Computed values

compound & symmetry & system & lab value & functional & result \\
\hline
layered lithium niobite & - & temperature: 300, mass of: Nb, mass: 58.9 & - & Boltzmann equation in r2SCAN, with Nb's mass set to 58.9 & wave-like tunneling fraction of the lattice thermal conductivity at room temperature from the Boltzmann transport equation in r2SCAN with the mass of one element altered 1.00 %; Γ$_{4ph}$/Γ$_{total}$ of heat-carrying phonons at room temperature (r2SCAN, BTE, mass of one element changed) 24.0 %; phonon MFP at 50% κ$_{L}$ accumulation at room temperature from the r2SCAN BTE with the atomic mass of one element modified 16.4 nm; BTE-calculated LTC along the a axis at room temperature using r2SCAN with one element assigned a different mass 24.19 W/(m K); κ$_{l}$,b (300 K, BTE, r2SCAN, mass substitution on one element) 24.19 W/(m K); lattice thermal conductivity along the c axis at room temperature (BTE, r2SCAN, one element's mass modified) 5.83 W/(m K) \\
MgHf3N4 & Pm-3m & - & - & r2SCAN & electrical resistivity at 300 K 16 micro-ohm cm \\
Re$_{2}$VTa$_{2}$ & #107 & (103) face & - & r2SCAN & surface energy σ 3.5 J/m² \\
Ni$_{6}$NaO$_{12}$ & #162 & (0001) face & - & r2SCAN & electron work function 7.1 eV \\
IrRhP & #216 & spin-orbit: if heavy & - & the Boltzmann equation for a metal (on r2SCAN's electron-phonon coupling, with PBEsol's spin-orbit correction) & electron-phonon resistivity ρ$_{e}$-ph at room temperature 4.23 micro-ohm cm; electrical resistivity due to phonon scattering at room temperature in the direction of highest conductivity (r²SCAN plus any spin-orbit coupling correction) 4.23 micro-ohm cm; maximum-to-minimum directional resistivity ratio from r2SCAN with any spin-orbit coupling correction 1.00; electron MFP at room temperature (r²SCAN, incl. SOC correction if any) 23.1 nm; r2SCAN Drude scattering time τ of electrons at room temperature, including any SOC correction 22.8 fs; r2SCAN resistivity of a square wire of width 8 nm at room temperature, including any spin-orbit correction 15.6 micro-ohm cm \\
Sb2Te3 & Pnma & temperature: 600, bands: hse06 & - & Boltzmann transport with scattering in proportion to the density of states (r2SCAN's bands fitted to HSE06's, with spin-orbit coupling) & thermoelectric power of the undoped compound at 600 K, with relaxation time inversely proportional to the density of states 61 μV K⁻¹ \\
β-molybdenum digermanide & #139 & - & - & PBEsol & bulk modulus B 181 GPa \\
ScTiB$_{2}$O$_{6}$ & #2 & - & - & HSE06 & calculated minimum vertical gap between the valence and conduction bands 2.96 eV; density 3.60 g/cm³; decomposition energy (negative if stable) -9 meV/atom \\
Sc3TiB8 & P6/mmm & spin-orbit: if heavy & - & r2SCAN & electrical resistivity due to phonon scattering at room temperature in the direction of highest conductivity (r²SCAN plus any spin-orbit coupling correction) 10.44 micro-ohm cm; maximum-to-minimum directional resistivity ratio from r2SCAN with any spin-orbit coupling correction 1.07; phonon-limited resistivity at 77 K from the Ziman formula (r2SCAN, including any spin-orbit correction) 0.28 micro-ohm cm; temperature coefficient of the phonon-limited resistivity at room temperature 0.568 % per K; r2SCAN Drude scattering time τ of electrons at room temperature, including any SOC correction 22.9 fs; r2SCAN plasma energy including any spin-orbit correction 4.43 eV \\
Ga$_{2}$NiMn$_{2}$B$_{2}$ & #10 & - & - & r2SCAN & average volume per atom 11 A^3/atom \\
AlLiSiS$_{4}$ & #23 & - & - & r2SCAN & shear modulus 11 GPa; tensile modulus 28 GPa \\
CuPt-ordered GaInP$_{2}$ & #160 & - & band gap = 1.85 eV (CuPt-ordered, 298 K, ordered alloy, smallest gap observed) & HISS & band gap calculated with HISS 1.86 eV; calculated HISS minimum direct gap minus fundamental gap 0.00 eV \\
Ga$_{3}$Ge$_{2}$AsSe$_{3}$ & #4 & - & - & r2SCANh & average volume per atom 24 A^3/atom \\
AgCaO$_{2}$ & #64 & - & - & r2SCAN & net magnetic moment μ 0.0 Bohr magnetons per atom \\
lithium monoboride & #194 & - & - & HSE06 & calculated energy gap 0.0 eV \\
LiNbO3-type nickel titanium oxide & - & - & - & r2SCAN & lowest optical phonon frequency at Γ 200 cm⁻¹ \\
Hg$_{3}$MgAs$_{16}$ & #1 & temperature: 300 & - & derived from AMSET without the carriers' screening of phonons (r2SCAN's bands fitted to HSE06's, with spin-orbit coupling), and from the phonons' Boltzmann equation (r2SCAN) & n-type zT_max at 600 K with κ$_{lat}$ extrapolated from 300 K 1.78 \\
alpha-palladium dichloride & #58 & - & density = 4 g/cm³ (rhombic); PdCl2 (phase not stated): cohesive energy = 2.83 eV per atom (heats of formation) & r2SCAN & density 4.01 g/cm³; decomposition energy (negative if stable) 31 meV/atom; cohesive energy E$_{c}$ 2.87 eV per atom \\
GaNaGeAs$_{2}$ & #160 & - & - & HSE06 & calculated energy gap 0.6 eV \\
Ti$_{3}$ZrCa$_{4}$Si$_{4}$O$_{20}$ & #2 & - & - & DD-r2SCANH with spin-orbit coupling & calculated energy gap 6.1 eV \\
Re$_{3}$Nb$_{2}$Ta$_{2}$ & #139 & - & - & PBEsol & enthalpy of formation -0.3 eV per atom \\
ScAlSe₃ & R3m & - & - & HSE06 & calculated minimum vertical gap between the valence and conduction bands 2.10 eV; calculated band-gap energy (incl. SOC) 1.95 eV; density 4.03 g/cm³; decomposition energy (negative if stable) 44 meV/atom \\
Cd$_{3}$Mg$_{5}$Ag$_{2}$I$_{18}$ & #5 & (001) face & - & r2SCAN+rVV10 & ionization energy 6.4 eV \\
InNa$_{3}$As$_{2}$ & #72 & - & - & HSE06 & calculated energy gap 1.1 eV \\